First-principles data

At the non-SCC DFTB (tight binding) level, α-quartz SiO2 (biaxial ε_∥ = +2%, (0001) plane) shows a strain energy per atom of 2.269 meV/atom and a ⟨σ_∥⟩ (tension positive) of 1.416 GPa. According to GFN1-xTB (tight binding), 2H-SiC (biaxial ε_∥ = +1%, (0001) plane) has a strain energy per atom of 3.401 meV/atom and a ⟨σ_∥⟩ (tension positive) of 4.731 GPa. According to PET-OMAD-S (machine-learned potential), OsO2 (space group P42/mnm) (+3% biaxial strain in the (001) plane, other dimensions held) has a strain energy per atom of 31.12 meV/atom and a ⟨σ_∥⟩ (tension positive) of 14.55 GPa. According to DFT (r2SCAN), MgZnO2 (space group P4/mmm, #123) (under +3% shear between [001] and [100]) has a strain energy per atom of 3.284 meV/atom and a tangential stress of 3.679 GPa.